Cs2SrV4O12 (space group P4/mmm, no. 123), fluorine-on-oxygen substitution (2-fold site), doped with 4.17% fluorine by DFT (PBEsol) → total magnetic moment per cell 1 μ_B, maximum local spin moment 0.355 μ_B
Sc2In3AlN6, (010) film, thickness: approx. 10 Å, indexing: ordered cell, substitution: Sb for outermost N by DFT (LDA) → work function Φ 4.95 eV